DFT results

Crystal	Symmetry	System	Functional	Remark	Result
HfNb2C2	Immm	(001) surface, ending in Hf over C	r2SCAN meta-GGA	-	electron work function 3.18 eV
RuPSe	P2<sub>1</sub>/c	oxygen dopant on a selenium site (O<sub>Se</sub>)	r2SCAN with HSE06 band edges	further charges may be stable	unpaired-electron count n<sub>unp</sub> at a net charge of +2 0.00; unpaired-electron count n<sub>unp</sub> at a net charge of 0 0.00; unpaired-electron count n<sub>unp</sub> at a net charge of -1 1; unpaired-electron count n<sub>unp</sub> at a net charge of -2 0.00
ZrNbO<sub>4</sub>	C2/m	(010) surface plane, ZrNbO<sub>4</sub> termination above ZrNbO<sub>4</sub>	r2SCAN meta-GGA	-	change in distance of the outermost Zr atoms from the slab midplane on relaxation 0.01 Å; change in distance of the outermost Nb atoms from the slab midplane on relaxation -0.15 Å
chalcopyrite CdGeP<sub>2</sub>	-	germanium vacancy (V<sub>Ge</sub>)	HSE06 hybrid DFT	further charges may be stable	transition level (+2/0) above E<sub>v</sub> 0.36 eV; transition level (+2/0) below E<sub>c</sub> 1.31 eV; acceptor level (0/−1) above E<sub>v</sub> 1.59 eV; acceptor level (0/−1) below E<sub>c</sub> 0.08 eV; double acceptor level (−1/−2) above E<sub>v</sub> 1.59 eV; double acceptor level (−1/−2) below E<sub>c</sub> 0.08 eV